formula; symmetry; system; functional; electron work function [eV]
Bi₂NiPb; Pnma; (103)-oriented surface, treated as non-magnetic; DFT (PBEsol); 3.85
Tc2NiRu; Cmcm; (110) surface, no spin; DFT (r2SCAN); 4.80
GeMn; P6₃/mmc; (112̄4)-oriented surface; DFT (r2SCAN); 4.42
AlNiTi; Imma; (211)-oriented surface; DFT (r2SCAN); 4.30
B₂Mo₂Ti; P4/mbm; (301)-oriented surface; DFT (r2SCAN); 4.16
AuTiW₂; P4₂/mmc; (101)-oriented surface; DFT (r2SCAN); 4.23
Li7Co(O2)8; C2/m; (010) surface; DFT (r2SCAN); 5.06
BNiTa; Pnma; (001)-oriented surface, treated as non-magnetic; DFT (r2SCAN); 4.53